## SiC (silicon carbide) (P3m1, trigonal), B_C (site 1 of 5), on 1 of 20 sublattice sites
PBE results
calculated maximum gap around the Fermi energy: 1.073 eV
calculated electronic gap between occupied and empty levels: 0.000 eV
experimental value: undoped SiC (α, P63mc): band gap = 3.0 eV (300 K)

## (11-20) ordered In0.5Ga0.25Al0.25N surface (P3m1, trigonal), slab thickness = 8.4 Å
PBE results
ionisation energy: 5.31 eV

## InAlO3 (indium aluminum oxide) (P6_3/mmc, hexagonal), P_O (4-fold site), on 1 of 18 sublattice sites
PBEsol results
substitutional energy: 7.17 eV

## MoO3, P substituting for O (site 1 of 3) in a sheet, 8.33% P
LDA results
remark: doubtful
ionisation energy: 7.58 eV

## MgZnGeO4 (Imma, orthorhombic)
PBE results
B_0: 163 GPa

## ordered Sn0.5Ge0.5Se0.5S0.25Te0.25 (Pm, monoclinic)
rev-vdW-DF2 results
conduction-band effective mass: 0.35 m0

## Fe2P-type Pt2Ge (P-62m), (10-10) surface, 11.7 Å film
PBEsol results
average DOS within approximately ±0.2 eV of the Fermi level: 0.314 states/eV per atom

## Pd2Zn (Pnma), neutral Pd vacancy (site 1 of 2), 24-atom cell, Pd-rich
PBE results
energy of formation: 1.28 eV

## InP (indium phosphide), (110) slab, thickness of about 8 Å, with substitution of the outermost P by N
PBE+D4 results
ionisation energy: 4.79 eV

## (100) ordered SrZr0.5Ti0.5O3 surface (I4/m, tetragonal), slab thickness = 11.1 Å
LDA results
surface energy: 1.29 J/m²

## L12 PdAu3 (Pm-3m), (111) surface, 7.1 Å film
PBE results
remark: doubtful
average DOS within approximately ±0.2 eV of the Fermi level: 0.267 states/eV per atom

## ordered In0.5Al0.5N, (11-20) slab, approximately 8 Å thick, indexed in the ordered unit cell, with Y on the outermost In sites
PBEsol results
calculated energy gap: 1.46 eV